Calculated properties

When a Zn atom (bonded to 4 O at 1.91 to 2.01 Å) in a-InGaZnO₄ at a low density of 5.24 g/cm³ (defect-free quenched configuration #7) is calculated with r2SCAN with semicore states (remark: such values missed their lab check; a learned potential made the glass), the electric quadrupole interaction constant C_Q(⁶⁷Zn) is 29.5 MHz.